triclinic Zn7In8SnP8S8 (P1) was studied in HSE06, where its formation energy equals -0.55 eV per atom. NaBr (P63/mmc) was studied in r2SCAN, where its formation energy equals -1.75 eV per atom. As measured, NaBr (cubic, Fm-3m) has a formation enthalpy of -361 kJ/mol (298 K). Within r²SCAN+rVV10, tetragonal Na2ZnSiSe4 (I-4) is found to have a formation energy of -0.94 eV per atom. Within r2SCAN, triclinic NiSc7W12O48 (P1) is found to have a formation energy of -2.67 eV per atom. gallium phosphide (GaP) was studied in r²SCAN+rVV10, where its formation energy equals -0.51 eV per atom. Measurements on GaP (F-43m) find a formation enthalpy of -24.4 kcal/mol (sphalerite, 298 K, dissociation pressure). orthorhombic Ba2CoF6 (Cmce) was studied in r2SCAN, where its formation energy equals -3.55 eV per atom. Sc3AgN (Imma) was studied in r2SCAN, where its formation energy equals -1.02 eV per atom. Within r2SCAN, tetragonal LiGa3As2Te2 (P-4m2) is found to have a formation energy of -0.57 eV per atom.